DFT results

compound	symmetry	method	offset of the lowest direct bandgap above the fundamental bandgap (HSE06 hybrid functional with spin–orbit interaction) [eV]	SOC-induced band gap narrowing (HSE06) [eV]
Ag2ZnSiS4	Pmn21	HSE06 with spin-orbit coupling	0.00	0.00
tetragonal In₃Al₅As₈	P-4, No. 81	HSE06 with spin-orbit coupling	0.00	0.11
orthorhombic Si₂BAs	Pna2₁, No. 33	HSE06 with spin-orbit coupling	0.00	0.02
monoclinic SnGeS₂	P2₁, No. 4	HSE06 with spin-orbit coupling	0.10	0.06